Crystal & Symmetry & Case & Theory & Result \\
\hline
orthorhombic K2TiO3 & Cmcm, No. 63 & temperature: 300 & Boltzmann equation in PET-MAD (on a structure that the potential relaxed and DFT didn't) & Λ at κ_cum/κ_L = 0.5 (MLP-based phonon BTE, 300 K) 3.3 nm \\
tetragonal PbThO3 & P4/mmm, No. 123 & - & r²SCAN & density 9.92 g/cm³; E_hull (compound itself excluded from the hull) 1678 meV atom⁻¹; energy of cohesion 4.79 eV per atom; DOS at E_F 0.83 per eV per atom \\
rhombohedral HgSiF6 & R-3, No. 148 & - & a fit to the RPA's screening (on r2SCAN's bands) & screening wave vector 1.46 Å⁻¹ \\
TiP-type ZrP & - & - & PBEsol with the coupling to phonons & electronic heat capacity coefficient γ_el 1.73 mJ/(mol K²) \\